First-principles data

Compound & Space group & System & Method & Remark & Result \\
\hline
zinc monoxide & - & defect pair of an oxygen-site vacancy and zinc-site silver, in its lowest form at each charge & HSE06 hybrid DFT & not checked against measurements & P_min (q = -1, EF at VBM), lowest principal value of the elastic dipole tensor Pij (P > 0 for expansion) -3.7 eV; elastic dipole tensor, middle principal component, q = -1, EF at VBM, positive if the defect expands the lattice -3.3 eV; elastic dipole tensor, max. principal value (q = -1, EF at VBM, > 0 for expansion) -1.5 eV \\
rutile germanium(IV) oxide & P42/mnm & iron in an interstitial position, in the growth that favours it most, with chemical potentials relative to the elements of -0.22 eV for Fe & r2SCAN with HSE06 band edges + a polaron self-interaction correction & a lower state may be missing; not checked against measurements & formation energy E_f of the defect with charge +1 for a Fermi level at the top of the valence band 1.91 eV \\
WS2 & P63/mmc & 2H polytype, in shear on (10-10) along [-12-10], other stresses relaxed & r2SCAN+rVV10 & - & gap between the layers (at 0% shear strain) 3.117 Å; gap between the layers (at 1.4% shear strain) 3.118 Å; gap between the layers (at 3.5% shear strain) 3.117 Å; gap between the layers (at 7% shear strain) 3.115 Å; gap between the layers (at 10.5% shear strain) 3.110 Å \\
Ge-substituted InN (P63mc, In-site dopant fraction 6.25%, dopant concentration 2.0×10²¹ cm⁻³) & - & periodic array of neutral dopants, at the undoped r2SCAN lattice, no spin-orbit coupling & HSE06 on r2SCAN geometries & this method missed its lab check & height of the Fermi level above the valence band top 2.540 eV; doping-induced increase in optical bandgap 2.160 eV; electron optical effective mass 0.516 m0; intraband plasma frequency 2.31 eV \\
a-InGaZnO4 obtained at a quenching rate of 3 K ps⁻¹ & - & O atom (bonded to 2 In and 1 Ga; 3.84 Å from the defect) at interstitial H (charge -1; as a hydroxyl; nearest metals Zn at 2.5 Å, In at 2.6 Å, In at 2.7 Å, In at 2.7 Å and In at 2.7 Å) & r2SCAN meta-GGA & not checked against measurements; a learned potential made the glass; metals trap two of the electrons, and in HSE06 such forms are almost never as stable as charge +1; includes a lasting rearrangement of the glass; without the cell's charged background, about 0.2 eV higher per unit of positive charge; with the core hole its sign may differ & O 1s binding energy shift without final-state effects, relative to the O average in the defect-free film 0.05 eV; initial-state O 1s core-level shift (CLS) from the same atom's binding energy in the pristine structure -0.15 eV \\
Si–N bond-breaking reaction between H2F3⁻ and a cluster mimicking silicon nitride (Si(NHSiH3)2(NH2)-NHSiH3) under aqueous conditions & - & 3 further explicit waters, etchant at 1 mol/L, associative path & LC-ωPBE-D3(BJ)/SMD//B3LYP-D4 & this method missed its lab check; probably overstates the barrier, as another protonated group would leave first; ωB97M-V's Si-N barriers are far below those from measured etch rates & Δ‡G at 25 °C (greatest increase from the reactants or any preceding local minimum) 41.0 kJ/mol; lg(k/s⁻¹) per bond from Eyring theory at 25 °C and c(etchant) = 1 mol/L 5.6 \\
gallium monoarsenide & - & defect pair of gallium-site zinc and gallium on the arsenic site, charge 0, spin 1/2, about Cs symmetry, nucleus: Ga with 3 As at 2.42 to 2.47 Å and 1 Ga at 2.50 Å, 2.5 Å from the atom with the most spin, mean of 2 alike & HSE06 hybrid DFT & probably depends on the cell's size; the isotropic part lacks core polarization & principal value of A(⁶⁹Ga) closest to zero 129 MHz; intermediate-magnitude principal value of the ⁶⁹Ga hyperfine tensor 132 MHz; largest-magnitude principal value of the ⁶⁹Ga hyperfine tensor 258 MHz \\
amorphous mixed oxide of indium, gallium and zinc in the atomic proportions 1:1:2 & - & O atom (bonded to 1 In, 1 Ga and 1 Zn; 2.82 Å from the defect) at an O vacancy with one H 4.8 Å away (charge -1; as H on metal; the missing O was bonded to 1 In and 2 Zn; the metals nearest to the vacant site are In at 1.4 Å, Zn at 2.0 Å, Zn at 2.5 Å, Zn at 3.1 Å and Zn at 3.3 Å) & HSE06 on r2SCAN geometries & such values missed their lab check; a learned potential made the glass; metals trap two of the electrons, and in HSE06 such forms are almost never as stable as charge +1 & ¹⁷O quadrupole coupling constant (C_Q) -4.95 MHz \\
reactant complex (RC) of the protolysis WBr4F(g) + HF(g) → WBr3F2(g) + HBr(g) & - & doublet & ωB97M-V//ωB97X-D3(BJ) & not checked against measurements; strong spin-orbit coupling is left out & H_rel (298 K, separated reactants as zero) -26.6 kJ/mol \\
non-crystalline As2Se3 & - & one HF molecule, at one cell's lowest site, centred 2.83 Å from the nearest atom of the undisturbed glass, closest contact H to Se 2.12 Å & rev-vdW-DF2 on r2SCAN+rVV10 geometries & not checked against measurements; a learned potential made the glass & solution energy E_sol (gas-phase reference, negative = bound) -0.44 eV \\
Ge(100)-(2×1), with one OH and one H on each dimer, and every OH on the same side of the row & - & those unreacted Ge-H bonds that were held in place (4 per cell) around the step O-H* + SiMe3(NMe2) → O-SiMe3* + HNMe2, 1.3 nm² cell & finite-field PBEsol & not checked against measurements; each bond is taken as a local mode & total IR intensity of their stretching modes before the reaction step (electric field normal to the surface) 76 km/mol \\
monoclinic hafnium(IV) oxide & - & defect pair of an oxygen-site vacancy and hafnium-site strontium, on the O site with 3 Hf neighbours at a mean 2.08 Å, net spin 1 μB at charge -1 and 0 μB at charge -2 & DD-r2SCAN & the host also self-traps holes; such values missed their lab check & free-to-bound emission linewidth at 0 K (hole capture in charge state -2) 0.49 eV \\
bare α-quartz SiO2(0001), closed by siloxane bridges & - & reaction WF6 → WF5* + F* (dissociative adsorption), 1.44 nm² cell & RPBE//r2SCAN+rVV10 & not checked against measurements; another bond may react more easily; may be largely strain & energy of reaction from isolated reactants to product 3.36 eV \\
B(CH3)3 + GeH4 → BH(CH3)2 + GeH3CH3 TS (ligand exchange, gas phase) & - & singlet path & ωB97X-D3(BJ) & - & breaking B–C bond length 1.84 Å; order of the breaking boron-carbon bond from Mayer analysis 0.66; breaking Ge–H bond length 1.89 Å; order of the breaking germanium-hydrogen bond from Mayer analysis 0.27; interatomic distance R(B-H) of the incipient bond 1.24 Å; Mayer bond order (MBO) of the B–H bond being formed 0.65 \\
amorphous mixed oxide of indium, gallium and zinc in the atomic proportions 2:1:2 & - & In atom (bonded to 4 O; 3.77 Å from the defect) at an O vacancy with one H 2.2 Å away (charge -1; as H on metal; the missing O was bonded to 1 In and 3 Zn; the metals nearest to the vacant site are Zn at 1.5 Å, In at 1.9 Å, Zn at 2.4 Å, Zn at 2.5 Å and Zn at 3.7 Å) & r2SCAN meta-GGA & not checked against measurements; a learned potential made the glass; metals trap two of the electrons, and in HSE06 such forms are almost never as stable as charge +1; without the cell's charged background, about 0.2 eV higher per unit of positive charge; with the core hole its sign may differ & In 1s binding energy shift without final-state effects, relative to the In average in the defect-free film 0.34 eV; initial-state In 1s core-level shift (CLS) from the same atom's binding energy in the pristine structure -0.07 eV \\
dissociation of adsorbed CHNH into adsorbed CH and NH on the (101) surface of θ-CuAl2, Al/Cu-terminated & - & - & r2SCAN+rVV10//rev-vdW-DF2 & the same calculation in rev-vdW-DF2 missed its lab check & forward barrier Ea,fwd, referenced to the adsorbed reactant 1.32 eV \\
disilicon dinitride oxide & Cmc21 & silicon-site iron, net spin 4 μB at charge 0 and 5 μB at charge -1 & DD-r2SCAN & from an extrapolated curve; such barriers missed their lab check, and real ones can be far lower & classical thermal barrier for hole capture from the 1D configuration-coordinate model, starting charge state -1 0.26 eV \\
H2O2-mediated oxidation of the silicon model compound SiH(SiH3)2–H at the Si–H bond in aqueous solution & - & 6 further explicit waters, etchant at 1 mol/L, multistep oxidation & ωB97M-V/C-PCM//B3LYP-D4 & this method missed its lab check; the change with temperature is unreliable & lg(k/s⁻¹) per bond from Eyring theory at 80 °C and c(etchant) = 1 mol/L -10.9 \\
ordinary oxygen site in the vicinity of the interface of amorphous SiO2 on amorphous InGaZnO4, model #2 & - & 2.9 Å into the amorphous SiO2 from interface 1, total charge +1, reaction: O-H → H on another O, sought towards the channel's middle & HSE06 hybrid DFT & one path at one site in one model; only one step of a longer route, starting from an intermediate; not checked against measurements & Ea (forward) 0.79 eV; barrier height for the reverse reaction 1.96 eV; EFS − EIS -1.17 eV \\
amorphous GeS2 & - & one CO2 molecule, at one cell's bottleneck, centred 2.52 Å from the nearest atom of the undisturbed glass, closest contact O to S 2.88 Å & r2SCAN on r2SCAN+rVV10 geometries & not checked against measurements; a learned potential made the glass; the barrier is only a lower bound for its path & percolation barrier for permeation through the glass, measured from the free gas 0.69 eV; ETS − E_min for diffusion (TS: highest point of the easiest path through the glass, min: lowest-energy site) 0.81 eV \\
rhombohedral lanthanum aluminium oxide & R-3c & defect pair of an oxygen-site vacancy and lanthanum-site strontium, charge +1, atom: O with 2 Al at 1.86 to 1.95 Å, 3 La at 2.65 to 2.70 Å and 1 Sr at 2.78 Å, 2.6 Å from the defect & r2SCAN meta-GGA & - & ground-state partial charge on oxygen from Bader analysis -1.58 e; change in O Bader charge relative to the perfect crystal -0.03 e \\
the reaction HCOOH* → CHOH* + O* on Ru(10-15) precovered with 1.2 dmpd per nm² & - & 1.69 nm² cell, dmpd: 2,4-dimethylpentadienyl & optB88-vdW//rev-vdW-DF2 & the same calculation in rev-vdW-DF2 missed its lab check on clean surfaces' barriers & forward barrier Ea,fwd, referenced to the adsorbed reactant 0.83 eV; Ea,rev (from separately adsorbed products) 1.51 eV \\
amorphous mixed oxide of indium, gallium and zinc in the atomic proportions 10:1:1 & - & In atom (with a share of the trapped electrons; neighbours O at 2.17, 2.20, 2.25 and 2.27 Å; nearest metal In at 2.98 Å; 1.91 Å from the defect) at an O vacancy holding one H (charge -1; as H on metal; the missing O was bonded to 4 In; nearest metals In at 1.7 Å, In at 1.9 Å, In at 2.6 Å, In at 2.6 Å and In at 4.0 Å) & LAK on r2SCAN geometries & such values missed their lab check, which had only other elements; a learned potential made the glass; it may ionize in a larger cell; metals trap two of the electrons, and in HSE06 such forms are almost never as stable as charge +1 & ¹¹⁵In C_Q 126 MHz; EFG asymmetry parameter η 0.53 \\
B/Os(0001) (single adatom) & - & - & transition-state theory on RPBE with r2SCAN+rVV10's prefactor & the same calculation in r2SCAN+rVV10 missed its lab check on barriers & rate constant k_hop(25 °C) per path, easiest direction 1100 s⁻¹; rate constant k_hop(100 °C) per path, easiest direction 110000 s⁻¹; rate constant k_hop(250 °C) per path, easiest direction 2.1e+07 s⁻¹; rate constant k_hop(400 °C) per path, easiest direction 3.9e+08 s⁻¹ \\